First-principles data

We ran PBEsol on ZrNiSi3 (Cmmm, #65) and found that its DOS within ~0.2 eV of EF is 0.211 states/eV per atom. When Ce2MnCuSi4 (Amm2, #38) is calculated with r2SCAN, the DOS within ~0.2 eV of EF is 1.260 states/eV per atom, the spin polarisation in the vicinity of the Fermi level is -3.65 % and the largest atomic spin magnetic moment is 2.279 Bohr magnetons.